{"compound": "clean W(110) surface", "system": "reaction [C5H14NSi]* + Si(OH)(OtBu)3 → OH* + [C5H14NSi]Si(OtBu)3* (Si(OH)(OtBu)3 = tris(tert-butoxy)(hydroxy)silane) at a full inhibitor layer of (dimethylamino)trimethylsilane (bound by SiMe3(NMe2) → SiC5H14N* + ½ H2; 2.0 per nm²), less one molecule per cell,, 1.48 nm² periodic slab, gas held at 10 Pa", "method": "transition-state theory on rev-vdW-DF2//r2SCAN+rVV10", "remark": "not checked against measurements; from a constrained structure, not a true saddle; with estimated vibrations", "log10 k_fwd (k_fwd in s⁻¹, adsorbed reactant) at 250 °C": -22.8}